Calculated properties

Q: What does MS-PBEl give for NbCo5 intermetallic (Cmmm) (ferromagnetic order) (remark: doubtful: it includes the strain energy of another functional's geometry)?
A: The formation enthalpy is -0.06 eV per atom.

Task: estimate the RPA@PBEsol result for ZrNbMnFe intermetallic (F-43m) (remark: doubtful: it includes the strain energy of another functional's geometry).
Answer: formation enthalpy -0.11 eV per atom

Task: estimate the PET-OMat-S (machine-learned potential) result for HfPd3Si4 (hafnium palladium silicide) (Pm).
Answer: lowest zone-center optical phonon frequency (negative if imaginary) 72.54 1/cm

Q: What does DFT-PBEsol give for FeNi4Zn3 intermetallic (P4/mmm) ((001) plane strained biaxially by +2%)?
A: The out-of-plane strain ε_⊥ for the (001) orientation is -2.948 %.

Task: estimate the hybrid DFT (HSE06) result for Au6BBi2 (Fm-3m).
Answer: calculated band-gap energy 0.00 eV

Task: estimate the DFT-PBEsol result for Li4LuSc3Te8 (lithium lutetium scandium telluride) (C2/m).
Answer: formation enthalpy -1.19 eV per atom

Q: What does PBEsol+DMFT give for MoCo5 intermetallic (Cmmm)?
A: The largest long-lived d-shell local moment in the paramagnetic state is 0.550 μ_B, the largest equal-time local magnetic moment of any d shell is 1.778 μ_B and the mass enhancement m*/m is 1.812.

Q: What does DFT-PBEsol give for La2Ag4Al3Si (lanthanum silver aluminum silicide) (P-4m2)?
A: The average volume per atom is 20.4 Å^3/atom.